substitutional Sn at the Al site of the Σ5 (310)[001] symmetric tilt grain boundary in CsCl-type RhAl, Al substitutional site, 1.3 Å off the boundary plane, 1 solute/0.84 nm² | DFT (r2SCAN) (remark: not checked against measurements) | segregation energy E_seg (zero: solute substituting in bulk RhAl, negative: bound) -0.77 eV